{"compound": "methylated amorphous SiO2 (a model of SiOCH), with 2.8 Si-CH3 and 1.4 OH per nm²", "system": "reaction [C2H3O2]* + Ru(EtCp)(dmpd) → dmpd* + [C2H3O2]Ru(EtCp) (Ru(EtCp)(dmpd) = (2,4-dimethylpentadienyl)(ethylcyclopentadienyl)ruthenium) at a full inhibitor layer of acetic acid (bound by AcOH + OH* → C2H3O2* + H2O; 0.7 per nm²), 1.45 nm² cell, gas at 10 Pa", "method": "transition-state theory on ωB97M-V//r2SCAN+rVV10", "remark": "not checked against measurements; a higher saddle may lie on the way; from a constrained structure, not a true saddle; one patch of a glass that a learned potential made; the slab may have a lower form; with estimated vibrations", "log10 of the net rate per site in s⁻¹ at 150 °C, ignoring competing reactions": -41.6, "log10 of the net rate per site in s⁻¹ at 250 °C, ignoring competing reactions": -34.1, "log10 of the net rate per site in s⁻¹ at 350 °C, ignoring competing reactions": -28.9}
{"compound": "a-Si3N4 surface bearing 4.3 NH2 groups and 4.3 NH groups per nm²", "system": "reaction N-H* + SiMe(NMe2)3 → N-SiMe(NMe2)2* + HNMe2 (SiMe(NMe2)3 = tris(dimethylamino)(methyl)silane), 1.16 nm² cell, gas at 10 Pa", "method": "transition-state theory on ωB97M-V//r2SCAN+rVV10", "remark": "r2SCAN+rVV10 missed its lab check on sticking probabilities; its edge-sharing tetrahedra may be unusually reactive; one patch of a glass that a learned potential made; the slab has a lower form", "log10 of the net rate per site in s⁻¹ at 150 °C, ignoring competing reactions": -13.1, "log10 of the net rate per site in s⁻¹ at 250 °C, ignoring competing reactions": -11.3, "log10 of the net rate per site in s⁻¹ at 350 °C, ignoring competing reactions": -10.1, "log10 of the net rate per site in s⁻¹ at 450 °C, ignoring competing reactions": -9.2}
{"compound": "clean Ru(0001) surface", "system": "reaction HfCp(NMe2)3 → Hf(C5H5)(NMe2)2* + NMe2* (HfCp(NMe2)3 = (cyclopentadienyl)tris(dimethylamido)hafnium) at a full inhibitor layer of aniline (bound by aniline → C6H6N* + ½ H2; 1.9 per nm²), 1.57 nm² cell, gas at 10 Pa", "method": "transition-state theory on r2SCAN+rVV10", "remark": "not checked against measurements; an unconfirmed saddle; with estimated vibrations", "log10 of the net rate per site in s⁻¹ at 150 °C, ignoring competing reactions": -19.7, "log10 of the net rate per site in s⁻¹ at 250 °C, ignoring competing reactions": -17.3, "log10 of the net rate per site in s⁻¹ at 350 °C, ignoring competing reactions": -15.6}
{"compound": "amorphous HfO2 with 6.7 OH/nm²", "system": "reaction O-[C4H12NSi]* + HfCp2Cl2 → O-Hf(C5H5)2Cl* + [C4H12NSi]Cl (HfCp2Cl2 = dichlorobis(cyclopentadienyl)hafnium) at a full inhibitor layer of bis(dimethylamino)dimethylsilane (bound by SiMe2(NMe2)2 + H* → SiC4H12N* + C2H7N; 1.7 per nm²), 1.19 nm² cell, gas at 10 Pa", "method": "transition-state theory on optB88-vdW//r2SCAN+rVV10", "remark": "not checked against measurements; from a constrained structure, not a true saddle; one patch of a glass that a learned potential made; the final products' energy is unknown; with estimated vibrations", "log10 of the net rate per site in s⁻¹ at 150 °C, ignoring competing reactions": -34.1, "log10 of the net rate per site in s⁻¹ at 250 °C, ignoring competing reactions": -27.7, "log10 of the net rate per site in s⁻¹ at 350 °C, ignoring competing reactions": -23.3}